Compound  Space group  Case  Theory  Result
W  Im-3m  Y substituting for W, 1 in 32  r2SCAN  lattice constant a 3.183 Å; mean distance from the doped site to its 8 nearest neighbours 2.827 Å; change in volume per atom 1.450 %
Mg4Zn3O7  R-3m  -  PBEsol  lattice constant a 2.997 Å; lattice constant c 51.38 Å
cadmium indium selenide (CdIn2Se4)  I4_1/amd  Sn-for-In substitution (Sn_In), 1 in 8  r2SCAN  lattice constant a 8.103 Å; lattice constant c 11.49 Å; mean distance from the doped site to its 6 nearest neighbours 2.815 Å; change in volume per atom 0.758 %
TaW2MoP4  P-6m2  Cl substituting for P (next to 3 Ta and 3 W), 1 in 16  r2SCAN  lattice constant a 3.254 Å; lattice constant c 12.93 Å; mean distance from the doped site to its 6 nearest neighbours 2.562 Å; change in volume per atom 0.355 %
Mo3NbSe4Te4  P3m1  -  r2SCAN+rVV10  lattice constant a 3.459 Å; lattice constant c 27.14 Å
Sr4Nb3O10  I4/mmm  Ba substituting for Sr (9-fold site), 1 in 8  r2SCAN  lattice constant a 4.044 Å; lattice constant c 28.91 Å; change in volume per atom 1.094 %
Ge2TeSe6  C2/m  -  r2SCAN+rVV10  lattice constant a 16.20 Å; lattice constant b 3.705 Å; lattice constant c 7.631 Å; density 5.592 g/cm³; mean distance to the nearest neighbour 2.591 Å; β of the conventional cell 104.4 °
Mg3Ir2ZnSi2  P3m1  -  r2SCAN  lattice constant a 4.135 Å; lattice constant c 8.661 Å